* amorphous indium zinc oxide (In:Zn = 5:1 in atomic ratio) with interstitial chlorine, at a site where it relaxes in charge state -1 to a chloride ion with Cl–In bond lengths of 2.57, 2.68 and 2.95 Å, Fermi level at the CBM, relative to ½Cl₂: HSE06 (relaxed in HSE06) (remark: a learned potential made the glass; not checked against measurements; one site in one model) formation energy (charge -1) 0.13 eV
* interstitial F in amorphous In-Ga oxide (In:Ga = 3:1), at a site where it rests at charge -1 as a fluoride ion, with F bonded to In at 2.13 Å, In at 2.22 Å, Ga at 2.33 Å, Fermi level at the conduction band minimum, against ½F2: HSE06 (relaxed in HSE06) (remark: a learned potential made the glass; not checked against measurements; one site in one model) formation energy (charge -1) -2.77 eV